First-principles data

rev-vdW-DF2 run on α-cristobalite SiO2(101) surface with 4.9 single silanol groups per nm², band of the Si-O stretch of OH bonded to Si (mixed with the motion of the slab's own bonds; one mode per cell) at the reacting site after the step O-Hf(OMe)3* + H2S → O-Hf(OMe)2(SH)* + MeOH (earlier: Hf(OMe)4 monomer binds at O-H and loses OMe as MeOH), in-plane cell area of 1.6 nm² (remark: not checked against measurements; the product may have lower forms) finished: infrared intensity (per cell, field normal to the surface) = 17 km/mol